- gas-phase dissociative electron attachment e⁻ + Si(OEt) → Si + OEt⁻: ωB97M-V//ωB97X-D3(BJ) (remark: not checked against measurements) 0 K thermochemical limit for the reaction 2.98 eV
- H⁺ bound to O at the 180° (010) domain wall in orthorhombic Pca2_1 ZrO₂, tetragonal order parameter reversed, polar layers unshifted, local Pbca symmetry, defect charge +1, position (0.25, 0.75, 0.25) in the nonpolar reference cell, O site with CN = 3, one defect per 54 Å² of DW: HSE06 on r²SCAN+rVV10 geometries (remark: not checked against measurements; uncorrected for its images' field, which can attract the wall) domain-wall binding energy of the defect (positive = bound) 0.021 eV, absolute value of the defect energy difference between the two domains 0.001 eV
- gaseous WO2(OEt)2, name: diethoxodioxotungsten: binary-encounter-Bethe (BEB) theory on Hartree-Fock orbitals with an ωB97M-V threshold (remark: not checked against measurements; Hartree-Fock's electronic state may differ from DFT's) maximum total electron ionization cross section σ_max 19.0 Å², incident electron energy at maximum ionization cross section 89 eV
- free pair of neutral indium and barium atoms, lowest electronic state found, relative to the separated-atom limit: scalar-relativistic ωB97M-V (remark: not checked against measurements) two-body interaction energy at 1.4 Å separation 64.11 eV, two-body interaction energy at 1.5 Å separation 45.29 eV, two-body interaction energy at 1.6 Å separation 32.16 eV, two-body interaction energy at 1.8 Å separation 16.32 eV, two-body interaction energy at 2 Å separation 8.282 eV, two-body interaction energy at 2.2 Å separation 4.150 eV
- In-Ga-Zn oxide (amorphous, 1:1:2 metal atomic ratio), O atom (bonded to 1 In and 3 Zn; 3.17 Å from the defect) at interstitial H (charge -1; as a hydroxyl; nearest metals Zn at 2.4 Å, Zn at 2.5 Å, Zn at 2.6 Å, In at 2.8 Å and Zn at 3.1 Å): DFT (r2SCAN) (remark: not checked against measurements; a learned potential made the glass; it may ionize in a larger cell; metals trap two of the electrons, and in HSE06 such forms are almost never as stable as charge +1; without the cell's charged background, about 0.2 eV higher per unit of positive charge; with the core hole its sign may differ) O 1s XPS binding energy shift (initial-state approximation) referenced to the mean of all O sites in the defect-free film 0.02 eV, initial-state ΔBE(O 1s) vs. the same atom without the defect 0.06 eV
- diamond (carbon), substitutional yttrium impurity: DD-RSH-CAM nearest-neighbor Y-C distance (charge state +2) 1.93 angstrom, off-center displacement of Y (charge state +2) 0.35 angstrom, nearest-neighbor Y-C distance (charge state +1) 1.89 angstrom, off-center displacement of Y (charge state +1) 0.45 angstrom, nearest-neighbor Y-C distance (charge state 0) 1.92 angstrom, off-center displacement of Y (charge state 0) 0.33 angstrom
- loss of one O atom from adsorbed OC(O)C(O)CC(O)O to the Cu(111) surface, leaving OC(O)CC(O)CO* and O*: harmonic transition-state theory on optB88-vdW//rev-vdW-DF2 (remark: the same calculation in rev-vdW-DF2 missed its lab check on barriers; a lower path, on which other bonds change too, may exist) log10 of the forward rate constant in s⁻¹ at 200 °C -0.1, log10 of the forward rate constant in s⁻¹ at 300 °C 2.3, log10 of the forward rate constant in s⁻¹ at 400 °C 3.9, log10 of the reverse rate constant in s⁻¹ at 300 °C, per site at unit coverages 8.7
- amorphous Ga-Zn-O with Ga:Zn = 1:5, Zn atom (bonded to 4 O; 3.42 Å from the defect) at an O vacancy holding two H (charge 0; as two H on metals; the missing O was bonded to 4 Zn; nearest metals Zn at 1.7 Å, Zn at 1.8 Å, Zn at 2.8 Å, Zn at 2.9 Å and Zn at 3.7 Å): HSE06 on r²SCAN geometries (remark: such values missed their lab check; a learned potential made the glass) electric quadrupole interaction constant C_Q(⁶⁷Zn) -15.6 MHz
- a-SiO₂ with an OH site density of 4.1 sites/nm², reaction O-[C3H9Si]* + Zr(NMe2)4 → O-Zr(NMe2)3* + [C3H9Si]NMe2 (Zr(NMe2)4 = tetrakis(dimethylamido)zirconium) at a full inhibitor layer of (dimethylamino)trimethylsilane (bound by SiMe3(NMe2) + H* → SiC3H9* + C2H7N; 2.8 per nm²), less one molecule per cell,, supercell area of 1.45 nm²: optB88-vdW//r²SCAN+rVV10 (remark: not checked against measurements; one patch of a glass that a learned potential made; the slab has a lower form) ETS relative to the separated reactants 1.27 eV, reaction barrier from the adsorbed state 2.32 eV, reaction energy to the adsorbed products, relative to the separated reactants -0.07 eV, overall energy change of reaction from isolated reactants to isolated products -0.60 eV
- gaseous Al(SH)2, name: bis(sulfanyl)aluminium: ωB97X-D3(BJ) Hirshfeld charge on Al 0.30 e, net Hirshfeld charge of each SH group -0.15 e, spin population (Hirshfeld) of the aluminum atom 0.76, Hirshfeld spin population on each sulfanyl ligand 0.12
- pristine (0001) facet of α-phase Al₂O₃, surface O atom (bonded to 2 Al, and to Si of the adsorbate; 0.3 Å above the adsorbate-free surface's top heavy atom) beside reacted SiH3(NEt2) (split into C4H12NSi (on Al and O) and H (on Al)), surface concentration Γ = 0.73 nm⁻²: HSE06 ΔSCF on r²SCAN+rVV10 geometries (remark: its lab check passed, but had no case like this; other products may be lower) O 1s core-level binding energy (CLBE, from the surface's pre-adsorption vacuum level, aligned to one measured peak) 536.82 eV, ΔBE(O 1s) vs. the substrate peak 1.58 eV
- interstitial hydrogen in low-density amorphous InGaZnO₄ (5.53 g/cm³): HSE06 (relaxed in HSE06) (remark: a learned potential made the glass; not checked against measurements) SD over sites of the lowest one-hop proton transfer barrier to another O, charge state +1 0.30 eV